Calculated properties

With HISS, we obtain for interstitial C near the interface of Al2O3 on 4H-SiC(0001) (0.7 Å into the amorphous Al2O3 from interface 1, the Si face, (0001), of 4H-SiC against Al2O3, bonded to 1 C + 3 Si at charge +2, bonded to 4 Si at charge -2) (remark: one site in one model; a metastable level in HSE06; includes a wider rearrangement of the stack; the defect moves or rebonds away from this site; not converged with the cell's size; the same calculation in HSE06 missed its lab check) a thermodynamic charge-state transition energy (0/-1) measured from the valence band top of 4H-SiC of 2.41 eV and a thermodynamic charge-state transition energy (-1/-2) measured from the valence band top of 4H-SiC of 1.37 eV. With HSE06, we obtain for N on C's site near the interface of SiO2 on the polar faces of 4H-SiC (1.5 Å into the 4H-SiC from interface 1, the Si face, (0001), of 4H-SiC against SiO2, at a site bonded to 4 Si) (remark: one site in one model; one charge is only metastable; this method missed its lab check) a thermodynamic charge-state transition energy (0/-1) measured from the valence band top of 4H-SiC of 3.43 eV, an E_CBM − ε(0/-1) in 4H-SiC of -0.29 eV, an ε(0/-1) − E_VBM, a-SiO2 of 5.59 eV and an E_CBM(a-SiO2) − ε(0/-1) of 1.88 eV.